DFT results

Formula, Symmetry, Theory, Average interband ε₂ between 800 and 2500 nm
V2Ni3Ga, "Cmmm, no. 65", r2SCAN, 34
Ba2NiSb2, "C2/m, no. 12", r2SCAN+rVV10, 11